{"formula": "amorphous In-Ga-O with In:Ga = 2:1", "case": "O atom (bonded to 3 In and 1 Ga; 3.92 Å from the defect) at interstitial H (charge -1; as a hydroxyl; nearest metals Ga at 2.5 Å, In at 2.6 Å, In at 2.7 Å, Ga at 2.8 Å and In at 3.5 Å)", "xc": "LAK on r2SCAN geometries", "remark": "such values missed their lab check; a learned potential made the glass; it may ionize in a larger cell; metals trap two of the electrons, and in HSE06 such forms are almost never as stable as charge +1", "NQCC C_Q for ¹⁷O [MHz]": -1.98}
{"formula": "amorphous Ga-Zn-O with Ga:Zn = 2:1", "case": "O atom (bonded to 3 Ga; 2.70 Å from the defect) at an O vacancy with one H 2.6 Å away (charge -1; as H on metal; the missing O was bonded to 3 Ga; the metals nearest to the vacant site are Ga at 1.4 Å, Ga at 1.6 Å, Ga at 2.2 Å, Ga at 3.4 Å and Zn at 3.4 Å)", "xc": "HSE06 on r2SCAN geometries", "remark": "such values missed their lab check; a learned potential made the glass; metals trap two of the electrons", "NQCC C_Q for ¹⁷O [MHz]": 5.14}
{"formula": "amorphous Ga-Zn-O with Ga:Zn = 1:2", "case": "O atom (bonded to 1 Ga and 3 Zn at 1.86 to 2.06 Å), no defects, quench #3", "xc": "LAK on r2SCAN geometries", "remark": "such values missed their lab check; a learned potential made the glass", "NQCC C_Q for ¹⁷O [MHz]": -2.64}
{"formula": "amorphous indium gallium zinc oxide with an atomic ratio of In:Ga:Zn = 4:1:1", "case": "O atom (bonded to 3 In; 1.89 Å from the defect) at interstitial H (charge +1; as a hydroxyl; nearest metals In at 2.5 Å, Zn at 2.5 Å, In at 2.6 Å, In at 2.8 Å and In at 3.0 Å)", "xc": "LAK on r2SCAN geometries", "remark": "such values missed their lab check; a learned potential made the glass", "NQCC C_Q for ¹⁷O [MHz]": 2.87}
{"formula": "amorphous Ga-Zn-O with Ga:Zn = 1:1", "case": "O atom (bonded to 1 Ga and 2 Zn; 3.67 Å from the defect) at an O vacancy (charge 0; the missing O was bonded to 4 Zn; nearest metals Zn at 1.8 Å, Zn at 1.8 Å, Zn at 1.9 Å, Zn at 3.0 Å and Ga at 3.3 Å)", "xc": "LAK on r2SCAN geometries", "remark": "such values missed their lab check; a learned potential made the glass", "NQCC C_Q for ¹⁷O [MHz]": 4.71}
{"formula": "amorphous indium gallium zinc oxide with an atomic ratio of In:Ga:Zn = 1:1:2", "case": "O atom (bonded to 2 Ga and 1 Zn; 3.56 Å from the defect) at an O vacancy with one H 4.8 Å away (charge -1; as H on metal; the missing O was bonded to 1 In and 2 Zn; the metals nearest to the vacant site are In at 1.4 Å, Zn at 2.0 Å, Zn at 2.5 Å, Zn at 3.1 Å and Zn at 3.3 Å)", "xc": "LAK on r2SCAN geometries", "remark": "such values missed their lab check; a learned potential made the glass; metals trap two of the electrons, and in HSE06 such forms are almost never as stable as charge +1", "NQCC C_Q for ¹⁷O [MHz]": 4.62}
{"formula": "amorphous In-Zn-O with In:Zn = 1:1", "case": "O atom (bonded to 1 In and 3 Zn; 3.20 Å from the defect) at interstitial H (charge +1; as a hydroxyl; nearest metals Zn at 2.5 Å, Zn at 2.5 Å, Zn at 2.5 Å, In at 2.7 Å and In at 2.8 Å)", "xc": "LAK on r2SCAN geometries", "remark": "such values missed their lab check; a learned potential made the glass; includes a lasting rearrangement of the glass", "NQCC C_Q for ¹⁷O [MHz]": 1.02}
{"formula": "amorphous Ga2O3", "case": "O atom (bonded to 3 Ga; 2.32 Å from the defect) at an O vacancy with one H 2.4 Å away (charge -1; as H on metal; the missing O was bonded to 4 Ga; the metals nearest to the vacant site are Ga at 1.2 Å, Ga at 1.5 Å, Ga at 3.2 Å, Ga at 3.4 Å and Ga at 3.4 Å)", "xc": "r2SCAN", "remark": "such values missed their lab check; a learned potential made the glass; metals trap two of the electrons", "NQCC C_Q for ¹⁷O [MHz]": 2.42, "ηQ": 0.44}
{"formula": "amorphous In-Zn oxide (In:Zn = 1:2)", "case": "O atom (bonded to 1 In and 3 Zn; 3.09 Å from the defect) at an O vacancy (charge 0; the missing O was bonded to 2 In and 2 Zn; nearest metals Zn at 1.5 Å, Zn at 1.6 Å, In at 2.3 Å, In at 2.6 Å and Zn at 2.9 Å)", "xc": "r2SCAN", "remark": "such values missed their lab check; a learned potential made the glass", "NQCC C_Q for ¹⁷O [MHz]": 1.68, "ηQ": 0.48}
{"formula": "amorphous indium gallium zinc oxide with an atomic ratio of In:Ga:Zn = 2:1:3", "case": "O atom (bonded to 1 In, 1 Ga and 2 Zn at 1.86 to 2.26 Å), no defects, quench #3", "xc": "LAK on r2SCAN geometries", "remark": "such values missed their lab check; a learned potential made the glass", "NQCC C_Q for ¹⁷O [MHz]": -1.90}
{"formula": "amorphous In-Ga-Zn oxide (In:Ga:Zn = 1:4:1)", "case": "O atom (bonded to 3 Ga; 2.62 Å from the defect) at an O vacancy holding one H (charge -1; as H on metal; the missing O was bonded to 1 In, 2 Ga and 1 Zn; nearest metals Ga at 1.7 Å, Zn at 2.1 Å, In at 2.3 Å, Ga at 2.6 Å and Ga at 3.4 Å)", "xc": "HSE06 on r2SCAN geometries", "remark": "such values missed their lab check; a learned potential made the glass; metals trap two of the electrons, and in HSE06 such forms are almost never as stable as charge +1; includes a lasting rearrangement of the glass", "NQCC C_Q for ¹⁷O [MHz]": 4.98}
{"formula": "amorphous In-Ga-O with In:Ga = 3:1", "case": "O atom (bonded to 3 In; to 4 In without the defect; 1.98 Å from the defect) at an O vacancy (charge +2; the missing O was bonded to 3 In and 1 Ga; nearest metals In at 2.0 Å, In at 2.0 Å, Ga at 2.2 Å, In at 2.6 Å and Ga at 3.7 Å)", "xc": "LAK on r2SCAN geometries", "remark": "such values missed their lab check; a learned potential made the glass", "NQCC C_Q for ¹⁷O [MHz]": 4.29}
{"formula": "amorphous In-Zn-O with In:Zn = 5:1", "case": "O atom (bonded to 4 In; 3.97 Å from the defect) at an O vacancy holding two H (charge 0; as two H on metals; the missing O was bonded to 3 In; nearest metals In at 2.0 Å, In at 2.1 Å, In at 2.2 Å, In at 3.3 Å and Zn at 3.3 Å)", "xc": "HSE06 on r2SCAN geometries", "remark": "such values missed their lab check; a learned potential made the glass", "NQCC C_Q for ¹⁷O [MHz]": -1.87}
{"formula": "amorphous In-Ga-O with In:Ga = 1:5", "case": "O atom (of a hydroxyl; neighbours Ga at 1.84 Å (which has 4 O), In at 2.15 Å (6 O); H at 0.987 Å; 0.99 Å from the defect) at interstitial H (charge +1; as a hydroxyl; nearest metals Ga at 2.2 Å, Ga at 2.5 Å, In at 2.6 Å, Ga at 2.8 Å and Ga at 3.0 Å)", "xc": "LAK on r2SCAN geometries", "remark": "such values missed their lab check; a learned potential made the glass", "NQCC C_Q for ¹⁷O [MHz]": 5.88, "ηQ": 0.85}
{"formula": "amorphous indium gallium zinc oxide with an atomic ratio of In:Ga:Zn = 1:3:6", "case": "O atom (bonded to 1 Ga and 2 Zn; 3.22 Å from the defect) at an O vacancy (charge 0; the missing O was bonded to 1 Ga and 3 Zn; nearest metals Ga at 1.6 Å, Zn at 1.6 Å, Zn at 2.1 Å, Zn at 2.4 Å and Ga at 3.4 Å)", "xc": "LAK on r2SCAN geometries", "remark": "such values missed their lab check; a learned potential made the glass", "NQCC C_Q for ¹⁷O [MHz]": 4.54}
{"formula": "amorphous indium gallium zinc oxide with an atomic ratio of In:Ga:Zn = 5:1:3", "case": "O atom (bonded to 4 In and 1 Zn at 2.14 to 2.57 Å), no defects, quench #6", "xc": "r2SCAN with semicore states", "remark": "such values missed their lab check; a learned potential made the glass", "NQCC C_Q for ¹⁷O [MHz]": -2.28}
{"formula": "amorphous Ga-Zn-O with Ga:Zn = 1:5", "case": "O atom (bonded to 1 Ga and 3 Zn at 1.89 to 2.08 Å), no defects, quench #6", "xc": "LAK on r2SCAN geometries", "remark": "such values missed their lab check; a learned potential made the glass", "NQCC C_Q for ¹⁷O [MHz]": 1.90}
{"formula": "amorphous indium gallium zinc oxide with an atomic ratio of In:Ga:Zn = 10:1:1", "case": "O atom (bonded to 3 In and 1 Ga; 3.39 Å from the defect) at an O vacancy holding one H (charge -1; as H on metal; the missing O was bonded to 4 In; nearest metals In at 2.0 Å, In at 2.0 Å, In at 2.5 Å, In at 2.5 Å and Zn at 3.4 Å)", "xc": "HSE06 on r2SCAN geometries", "remark": "such values missed their lab check; a learned potential made the glass; it may ionize in a larger cell; metals trap two of the electrons, and in HSE06 such forms are almost never as stable as charge +1", "NQCC C_Q for ¹⁷O [MHz]": 1.97}
{"formula": "amorphous In-Zn-O with In:Zn = 1:3", "case": "O atom (bonded to 2 In and 2 Zn at 1.99 to 2.43 Å), no defects, quench #5", "xc": "LAK on r2SCAN geometries", "remark": "such values missed their lab check; a learned potential made the glass", "NQCC C_Q for ¹⁷O [MHz]": -1.90}
{"formula": "amorphous indium gallium zinc oxide with an atomic ratio of In:Ga:Zn = 5:1:6", "case": "O atom (bonded to 2 In, 1 Ga and 1 Zn; 3.08 Å from the defect) at an O vacancy holding one H (charge +1; as H on metal; the missing O was bonded to 2 In and 1 Ga; nearest metals Ga at 1.8 Å, In at 2.5 Å, In at 2.5 Å, Zn at 3.2 Å and In at 3.6 Å)", "xc": "LAK on r2SCAN geometries", "remark": "such values missed their lab check; a learned potential made the glass", "NQCC C_Q for ¹⁷O [MHz]": 3.26}
{"formula": "amorphous In-Ga-Zn oxide (In:Ga:Zn = 3:1:1)", "case": "O atom (bonded to 2 In and 2 Ga; 2.57 Å from the defect) at interstitial H (charge +1; as a hydroxyl; nearest metals Ga at 2.4 Å, In at 2.6 Å, Ga at 2.6 Å, In at 2.9 Å and In at 2.9 Å)", "xc": "r2SCAN", "remark": "such values missed their lab check; a learned potential made the glass", "NQCC C_Q for ¹⁷O [MHz]": 2.16, "ηQ": 0.58}
{"formula": "amorphous Ga-Zn oxide (Ga:Zn = 5:1)", "case": "O atom (bonded to 4 Ga; to 3 Ga without the defect; 2.90 Å from the defect) at an O vacancy with one H 2.9 Å away (charge -1; as H on metal; the missing O was bonded to 3 Ga; the metals nearest to the vacant site are Ga at 1.6 Å, Ga at 1.6 Å, Ga at 2.1 Å, Ga at 3.4 Å and Ga at 3.4 Å)", "xc": "LAK on r2SCAN geometries", "remark": "such values missed their lab check; a learned potential made the glass; metals trap two of the electrons", "NQCC C_Q for ¹⁷O [MHz]": 3.13}
{"formula": "amorphous In-Zn-O with In:Zn = 2:1", "case": "O atom (bonded to 3 In and 1 Zn; 3.43 Å from the defect) at an O vacancy holding two H (charge 0; as two H on metals; the missing O was bonded to 4 In; nearest metals In at 2.1 Å, In at 2.3 Å, In at 2.4 Å, In at 2.8 Å and Zn at 3.7 Å)", "xc": "r2SCAN", "remark": "such values missed their lab check; a learned potential made the glass", "NQCC C_Q for ¹⁷O [MHz]": 2.97, "ηQ": 0.76}
{"formula": "InGaZnO₄ (amorphous)", "case": "O atom (bonded to 1 In and 2 Ga; 2.90 Å from the defect) at an O vacancy holding two H (charge 0; as one H on metal and a hydroxyl; the missing O was bonded to 3 In; nearest metals In at 2.0 Å, In at 2.2 Å, In at 2.3 Å, Zn at 3.0 Å and In at 3.2 Å)", "xc": "LAK on r2SCAN geometries", "remark": "such values missed their lab check; a learned potential made the glass; includes a lasting rearrangement of the glass", "NQCC C_Q for ¹⁷O [MHz]": 4.94}
{"formula": "amorphous indium gallium zinc oxide with an atomic ratio of In:Ga:Zn = 3:2:1", "case": "O atom (bonded to 4 In; 2.68 Å from the defect) at an O vacancy with one H 2.8 Å away (charge -1; as H on metal; the missing O was bonded to 4 In; the metals nearest to the vacant site are In at 1.7 Å, In at 2.0 Å, In at 2.2 Å, In at 2.4 Å and Ga at 3.4 Å)", "xc": "HSE06 on r2SCAN geometries", "remark": "such values missed their lab check; a learned potential made the glass; it may ionize in a larger cell; metals trap two of the electrons, and in HSE06 such forms are almost never as stable as charge +1", "NQCC C_Q for ¹⁷O [MHz]": 3.02}
{"formula": "amorphous indium gallium zinc oxide with an atomic ratio of In:Ga:Zn = 2:3:1", "case": "O atom (bonded to 3 Ga; 2.84 Å from the defect) at an O vacancy holding one H (charge -1; as H on metal; the missing O was bonded to 2 In and 2 Ga; nearest metals In at 1.6 Å, In at 2.1 Å, Ga at 2.2 Å, Ga at 2.3 Å and Zn at 3.4 Å)", "xc": "LAK on r2SCAN geometries", "remark": "such values missed their lab check; a learned potential made the glass; metals trap two of the electrons, and in HSE06 such forms are almost never as stable as charge +1", "NQCC C_Q for ¹⁷O [MHz]": 5.29}
{"formula": "amorphous In-Zn-O with In:Zn = 1:5", "case": "O atom (bonded to 1 In and 3 Zn at 1.95 to 2.25 Å), no defects, quench #3", "xc": "r2SCAN with semicore states", "remark": "such values missed their lab check; a learned potential made the glass", "NQCC C_Q for ¹⁷O [MHz]": 3.74}
{"formula": "amorphous indium gallium zinc oxide with an atomic ratio of In:Ga:Zn = 1:1:4", "case": "O atom (bonded to 1 Ga and 3 Zn at 1.83 to 2.32 Å), no defects, quench #5", "xc": "LAK on r2SCAN geometries", "remark": "such values missed their lab check; a learned potential made the glass", "NQCC C_Q for ¹⁷O [MHz]": -2.61}